the reactant complex of the gas-phase reaction MoO2Br2 + Si(OSiH3)3 → MoO2Br + SiBr(OSiH3)3, doublet; second reactant: a molecular model of an E′ centre, which is a threefold Si with an unpaired electron; surface modeled: silica by PW6B95-D3(BJ)//ωB97X-D3(BJ) (remark: not checked against measurements) => enthalpy at 298 K relative to the separated reactants -39.9 kJ/mol
intermediate of the gas-phase ligand exchange Nb((CH3)3CN)(N(CH3)2)3 + BH3 → NbH((CH3)3CN)(N(CH3)2)2 + BH2N(CH3)2, singlet, with both the old and the new bonds by r2SCAN-D4//ωB97X-D3(BJ) (remark: not checked against measurements) => enthalpy at 298 K relative to the separated reactants -198.0 kJ/mol
post-reactive complex for SiCl3(CH2CH2CH3) + Si(NH2)4 → SiCl2(NH2)(CH2CH2CH3) + SiCl(NH2)3 (gas phase), singlet; second reactant: a molecular model of an amino group; surface modeled: silicon nitride by PBE0-D3(BJ)//ωB97X-D3(BJ) (remark: not checked against measurements) => enthalpy at 298 K relative to the separated reactants -47.2 kJ/mol
reactant complex of the gas-phase abstraction Ru(C2H5)Cp(CO)2 + NH2 → Ru(C2H4)Cp(CO)2 + NH3, doublet by PBE0-D3(BJ)//ωB97X-D3(BJ) (remark: not checked against measurements) => enthalpy at 298 K relative to the separated reactants -10.1 kJ/mol
post-reactive complex in the gas-phase reaction of HfF4 with HI to give HfF3I and HF, singlet by ωB97M-V//ωB97X-D3(BJ) (remark: not checked against measurements) => enthalpy at 298 K relative to the separated reactants 0.9 kJ/mol
the reactant complex of the gas-phase reaction Mo(MeCp)(CO)2(NO) + Si(OH)(NH2)3 → Mo(OSi(NH2)3)(CO)2(NO) + MeCpH, singlet; second reactant: a molecular model of a silanol on nitride; surface modeled: silicon nitride; MeCpH: 1-methylcyclopentadiene by ωB97M-V//ωB97X-D3(BJ) (remark: not checked against measurements) => enthalpy at 298 K relative to the separated reactants -28.9 kJ/mol
product complex of the gas-phase abstraction Pt(acac)2 + OH → Pt(CH3C(O)CHC(CH2)O)(acac) + H2O, doublet; acac: acetylacetonate by PBE0-D3(BJ)//ωB97X-D3(BJ) (remark: not checked against measurements) => enthalpy at 298 K relative to the separated reactants -125.9 kJ/mol
reactant complex of the gas-phase protolysis Rh(acac)(cod) + HI → Rh(cod)I + Hacac, singlet; Hacac: acetylacetone (enol), acac: acetylacetonate, cod: 1,5-cyclooctadiene by PBE0-D3(BJ)//ωB97X-D3(BJ) (remark: not checked against measurements) => enthalpy at 298 K relative to the separated reactants -46.6 kJ/mol
reactant complex of the gas-phase abstraction Mo(N(CH3)2)4 + OH → Mo(CH3NCH2)(N(CH3)2)3 + H2O, doublet by PW6B95-D3(BJ)//ωB97X-D3(BJ) (remark: not checked against measurements) => enthalpy at 298 K relative to the separated reactants -283.0 kJ/mol
product complex of the gas-phase protolysis Rh(CH2CHCH2)3 + (CH3)3CNH2 → Rh((CH3)3CNH)(CH2CHCH2)2 + CH3CHCH2, singlet by PW6B95-D3(BJ)//ωB97X-D3(BJ) (remark: not checked against measurements) => enthalpy at 298 K relative to the separated reactants 51.5 kJ/mol
reactant complex (RC) of the protolysis BCl3(g) + (CH3)2NNH2(g) → BCl2NHN(CH3)2(g) + HCl(g), singlet by r2SCAN-D4//ωB97X-D3(BJ) (remark: not checked against measurements) => enthalpy at 298 K relative to the separated reactants -111.8 kJ/mol
product complex of the gas-phase ligand exchange Co(tmeda)Cl2 + AlH3 → CoH(tmeda)Cl + AlH2Cl, quartet; tmeda: tetramethylethylenediamine by PW6B95-D3(BJ)//ωB97X-D3(BJ) (remark: not checked against measurements) => enthalpy at 298 K relative to the separated reactants -138.1 kJ/mol
the reactant complex of the gas-phase abstraction Ni(tmeda)Cl2 + H → Ni(tmeda)Cl + HCl, doublet; tmeda: tetramethylethylenediamine by ωB97M-V//ωB97X-D3(BJ) (remark: not checked against measurements) => enthalpy at 298 K relative to the separated reactants -101.6 kJ/mol
product complex of the gas-phase reaction Hf(CH3)2Cp2 + Si(OH)2(OSiH3)2 → Hf(OSi(OH)(OSiH3)2)(CH3)2Cp + CpH, singlet; second reactant: a molecular model of a geminal silanol; surface modeled: silica by PBE0-D3(BJ)//ωB97X-D3(BJ) (remark: not checked against measurements) => enthalpy at 298 K relative to the separated reactants -45.0 kJ/mol
reactant-side complex (gas-phase addition, MoO2Br2 + CH3OH → MoO(CH3O)(OH)Br2), singlet by PBE0-D3(BJ)//ωB97X-D3(BJ) (remark: not checked against measurements) => enthalpy at 298 K relative to the separated reactants -40.0 kJ/mol
reactant complex of the gas-phase oxygen transfer Ru(PhEt) + N2O → RuO(PhEt) + N2, triplet; PhEt: ethylbenzene by PBE0-D3(BJ)//ωB97X-D3(BJ) (ωB97X-V for some structures) (remark: not checked against measurements) => enthalpy at 298 K relative to the separated reactants -72.2 kJ/mol
entrance-channel complex of the gas-phase IrH(CO)3 + NH3 → IrH2(NH2)(CO)3 oxidative addition, singlet by PW6B95-D3(BJ)//ωB97X-D3(BJ) (remark: not checked against measurements) => enthalpy at 298 K relative to the separated reactants -27.9 kJ/mol
ligand-exchange intermediate for WO2Cl2(g) + AlH3(g) → WH(O)2Cl(g) + AlH2Cl(g), singlet, with both the old and the new bonds by PW6B95-D3(BJ)//ωB97X-D3(BJ) (remark: not checked against measurements) => enthalpy at 298 K relative to the separated reactants -97.0 kJ/mol
intermediate of the gas-phase protolysis Ti(N(CH3)2)3Cp + HCl → Ti(N(CH3)2)2CpCl + HN(CH3)2, singlet, whose only reacting bonds are the old Ti-N and the new H-N, off the path by PBE0-D3(BJ)//ωB97X-D3(BJ) (remark: not checked against measurements) => enthalpy at 298 K relative to the separated reactants -85.1 kJ/mol
pre-reactive complex in the gas-phase insertion reaction of GaF3 with SiCl2 to give Ga(SiCl2F)F2, singlet by r2SCAN-D4//ωB97X-D3(BJ) (remark: not checked against measurements) => enthalpy at 298 K relative to the separated reactants -138.5 kJ/mol
reactant complex of the gas-phase ligand exchange Ru(EtCp)(dmpd) + AlH3 → RuH(dmpd) + AlH2(EtCp), singlet; dmpd: 2,4-dimethylpentadienyl by PBE0-D3(BJ)//ωB97X-D3(BJ) (remark: not checked against measurements) => enthalpy at 298 K relative to the separated reactants -87.2 kJ/mol
intermediate of the gas-phase ligand exchange Al(N(CH3)2)3 + BH3 → AlH(N(CH3)2)2 + BH2N(CH3)2, singlet, with both the old and the new bonds by r2SCAN-D4//ωB97X-D3(BJ) (remark: not checked against measurements) => enthalpy at 298 K relative to the separated reactants -187.8 kJ/mol
complex formed between HfI4 and HOSiH2OSiH2OH in the gas phase before they react to yield Hf(OSiH2OSiH2OH)I3 and HI, singlet; second reactant: a molecular model of a pair of neighbouring silanols; surface modeled: silica by r2SCAN-D4//ωB97X-D3(BJ) (remark: not checked against measurements) => enthalpy at 298 K relative to the separated reactants -98.1 kJ/mol
reactant complex of the gas-phase reaction Ru(EtCp)(dmpd) + Si(OH)(NH2)3 → Ru(OSi(NH2)3)(dmpd) + EtCpH, singlet; second reactant: a molecular model of a silanol on nitride; surface modeled: silicon nitride; EtCpH: 1-ethylcyclopentadiene, dmpd: 2,4-dimethylpentadienyl by ωB97M-V//ωB97X-D3(BJ) (remark: not checked against measurements) => enthalpy at 298 K relative to the separated reactants -35.6 kJ/mol
the product complex of the gas-phase ligand exchange TaF5 + AlCl3 → TaClF4 + AlCl2F, singlet by PW6B95-D3(BJ)//ωB97X-D3(BJ) (remark: not checked against measurements) => enthalpy at 298 K relative to the separated reactants -143.5 kJ/mol
the reactant complex of the gas-phase reaction HfCl4 + SiH3NHSiH3 → Hf(N(SiH3)2)Cl3 + HCl, singlet; second reactant: a molecular model of an imide bridge; surface modeled: silicon nitride by PBE0-D3(BJ)//ωB97X-D3(BJ) (remark: not checked against measurements) => enthalpy at 298 K relative to the separated reactants -60.5 kJ/mol
product-side complex on the gas-phase ligand-exchange pathway from Al(CH3)2Cl + AlI3 to Al(CH3)ClI + Al(CH3)I2, singlet by r2SCAN-D4//ωB97X-D3(BJ) (remark: not checked against measurements) => enthalpy at 298 K relative to the separated reactants -123.3 kJ/mol
the product complex of the gas-phase reaction Al(CH3)3 + Si(OH)3(Si(OH)3) → Al(Si(OH)3)(CH3)2 + Si(OH)3(CH3), singlet; second reactant: a molecular model of an oxygen vacancy, which is an Si-Si bond; surface modeled: silica by PW6B95-D3(BJ)//ωB97X-D3(BJ) (remark: not checked against measurements) => enthalpy at 298 K relative to the separated reactants -142.0 kJ/mol
reactant complex of the gas-phase reaction Hf(CH3O)(MeCp)2(CH3) + Si(OH)(NH2)3 → Hf(OSi(NH2)3)(CH3O)(MeCp)2 + CH4, singlet; second reactant: a molecular model of a silanol on nitride; surface modeled: silicon nitride by ωB97M-V//ωB97X-D3(BJ) (remark: not checked against measurements) => enthalpy at 298 K relative to the separated reactants -40.7 kJ/mol
product-side complex on the gas-phase ligand-exchange pathway from IrF6 + AlCl3 to IrClF5 + AlCl2F, quartet by PW6B95-D3(BJ)//ωB97X-D3(BJ) (remark: not checked against measurements; strong spin-orbit coupling is left out) => enthalpy at 298 K relative to the separated reactants -192.6 kJ/mol
precursor complex in the gas-phase ligand metathesis of MoO2Br2 with AlH3 giving MoH(O)2Br and AlH2Br, singlet by PW6B95-D3(BJ)//ωB97X-D3(BJ) (remark: not checked against measurements) => enthalpy at 298 K relative to the separated reactants -84.6 kJ/mol
an intermediate of the gas-phase insertion ZrF4 + SiH2 → Zr(SiH2F)F3, singlet, with both the old and the new bonds by r2SCAN-D4//ωB97X-D3(BJ) (remark: not checked against measurements) => enthalpy at 298 K relative to the separated reactants -125.7 kJ/mol